Simulation summary

PBEsol ΔSCF on r²SCAN+rVV10 geometries predicts that a C atom (bonded to H and 2 C) of intact adsorbed RuCp2 on clean (0001) surface of β-Si3N4 (coverage 0.67 × 10¹⁴ cm⁻²) (remark: its lab check passed, but had no case like this; the surface is metastable, as it has a lower form; partly dissociated, with a bond stretched by over 18%; less sure, as electrons probably drifted into a level that the hole pulls down) has a core-level C 1s binding energy (from the vacuum level of the adsorbate-free surface, calibrated to one measured line) of 289.98 eV.
PBEsol on HSE06 geometries gives a defect pair of a zirconium-on-aluminum substitution and an yttrium-on-aluminum substitution (Zr_Al–Y_Al) in alpha-alumina (R-3c, #167) (charge 0, spin 1/2, about C3 symmetry, nucleus: O with 3 Al at 1.81 to 1.96 Å and 1 Y at 2.08 Å, 4.07 Å from the atom with the most spin, mean of 3 alike) an isotropic ¹⁷O hyperfine coupling a of -1.43 MHz, an axial ¹⁷O hyperfine coupling b (A∥ = a + 2b) of -0.84 MHz, a quadrupole coupling eQVzz/h of ¹⁷O of 3.22 MHz and a net spin on the atom (in its Voronoi cell) of 0.007 electrons.
binary-encounter-Bethe (BEB) theory on G0W0 levels//ωB97X-D3(BJ) gives gaseous B(NH2)3 (name: triaminoborane) (remark: not checked against measurements) a total electron-impact ionization cross section at 10 eV of 0.185 Å², a total electron-impact ionization cross section at 12 eV of 0.721 Å², a total electron-impact ionization cross section at 15 eV of 1.75 Å², a total electron-impact ionization cross section at 20 eV of 3.82 Å², a total electron-impact ionization cross section at 30 eV of 7.01 Å² and a total electron-impact ionization cross section at 50 eV of 9.78 Å².
ωB97M-V/SMD//B3LYP-D4 predicts that the cleavage of the Al–As bond by HBr in water for the Al(OH)2(H2O)-AsH2 cluster model of AlAs (3 additional explicit water molecules, 1 M preassociated etchant, direct pathway without adduct formation) (remark: this method missed its lab check; includes the metal's uptake of water; the metal may hold too few waters) has a Gibbs energy of the reactant complex relative to the separated reactants (25 °C) of -26.1 kJ/mol, a Gibbs energy of the first transition state relative to the separated reactants (H transfer, 25 °C) of 26.3 kJ/mol, a Gibbs energy of the intermediate relative to the separated reactants (with the bond whole and no new group other than water on the metal, 25 °C) of -73.6 kJ/mol, a Gibbs energy of the second transition state relative to the separated reactants (Al-Br forms and Al-As breaks, 25 °C) of -31.2 kJ/mol and a Gibbs energy of the product complex relative to the separated reactants (25 °C) of -83.4 kJ/mol.
PBE0-D3(BJ)//ωB97X-D3(BJ) gives the gas-phase OA reaction Rh(C2H4)(acac) + HF → RhH(C2H4)(acac)F (acac: acetylacetonate) (remark: the same calculation in ωB97M-V missed its lab check on activation energies) an activation enthalpy at 298 K (from separated reactants, singlet path) of 7.7 kJ/mol.
PBEsol on HSE06 geometries predicts that Mg on B's site next to O on N's site in h-BN (P63/mmc) (at the measured lattice, charge +1, spin 1/2, about Cs symmetry, nucleus: B with 3 N at 1.42 to 1.45 Å, 1.42 Å from the atom with the most spin, mean of 2 alike) has an isotropic ¹¹B hyperfine coupling a of -7.39 MHz, an axial ¹¹B hyperfine coupling b (A∥ = a + 2b) of 2.32 MHz, a quadrupole coupling eQVzz/h of ¹¹B of 3.49 MHz and a net spin on the atom (in its Voronoi cell) of 0.005 electrons.
r²SCAN+rVV10 gives the reaction BCl2* → BCl* + Cl* (decomposition of an adsorbed fragment; the group's Cl moves to a surface Ge atom that is three or more bonds from its site, and its B atom bonds to a surface Ge atom that is bonded to its site) at neighbouring atoms of two dimers in one row (Ge-BCl2 and Ge-Cl) on otherwise clean germanium (001)-(2×1) surface (2.56 nm² supercell) a zero-point correction to the activation barrier of -0.03 eV.
rev-vdW-DF2 gives the reaction Pt(CH2CHCH2)2* → Pt(CH2CHCH2)* + CH2CHCH2* on Si-terminated PtSi(011) (axes b < a < c) precovered with 3.8 CH2CHCH2 per nm² (supercell area of 1.58 nm²) (remark: this method missed its lab check on clean surfaces' barriers; the layer rearranges into a higher form than its reference, and a lower one may exist; no saddle, and the path may rise further) an energy of the proposed path's top above the adsorbed reactant of 0.44 eV.